Calculated properties

Formula & Symmetry & Case & Theory & Result & measured \\
\hline
Pd$_{2}$GeSi & Pmn2$_{1}$, #31 & - & PET-OMat-S (machine-learned potential) & mean atomic volume 15.8 A^3/atom & - \\
LiMg$_{6}$GaO$_{8}$ & P4/mmm, #123 & +1% uniaxial strain along [110] & GGA-PBE & total (electronic + ionic) dielectric constant 17.4 & - \\
Mg$_{6}$Zn$_{2}$Te$_{7}$Se & Imm2, #44 & -0.75% biaxial strain in the (001) plane & GGA-PBEsol & mean atomic volume 24.9 A^3/atom & - \\
hexagonal close-packed aluminum & - & - & DFT-LDA & average DOS within approximately ±0.2 eV of the Fermi level 0.413 states/eV per atom; average Fermi velocity 15.30 10⁵ m/s; G$_{VRH}$ 21.93 GPa; modulus of elasticity (Hill average) 60.11 GPa; single-crystal elastic constant C11 121.4 GPa; single-crystal elastic constant C12 59.92 GPa & Al (fcc, Fm-3m): shear modulus 26 GPa, Young's modulus 68.9 GPa \\
LaYNi2S6 & P4/mmm & - & GGA-PBEsol & average DOS within approximately ±0.2 eV of the Fermi level 0.570 states/eV per atom & - \\
InAlPAs & P3m1 & - & r²SCAN & single-crystal elastic constant C33 153.1 GPa; single-crystal elastic constant C44 30.94 GPa; polycrystalline Poisson's ratio ν (Hill average) 0.276; theoretical Vickers hardness (H$_{v}$, empirical model) 5.709 GPa; longitudinal acoustic velocity (polycrystalline average) 5.359 km s⁻¹; polycrystalline transverse sound velocity 2.983 km s⁻¹ & - \\
YBi$_{2}$O$_{4}$Cl & P4/mmm, #123 & +2.25% uniaxial strain along [001] & GW (G0W0 from PBE) & computed minimum direct energy gap 2.623 eV & - \\
Mg$_{2}$Zn$_{3}$O$_{5}$ & R3m, #160 & +1.6% biaxial strain in the (0001) plane & GGA-PBEsol & strain along the (0001) plane normal -1.290 % & - \\
ZnTiPt$_{2}$ & Fm$\bar{3}$m, #225 & - & r2SCAN+SOC & E$_{form}$ -0.79 eV atom⁻¹ & - \\
CaZnO2 & P-6m2 & - & HSE06@PBE & computed VBM–CBM gap 2.25 eV & - \\
IrCo$_{3}$GeSi$_{3}$ & R3, #146 & at 3 GPa & HSE & computed VBM–CBM gap 0.17 eV & - \\
Ba3ReH7 & P63/mmc & - & HSE06@PBE & computed VBM–CBM gap 1.14 eV & - \\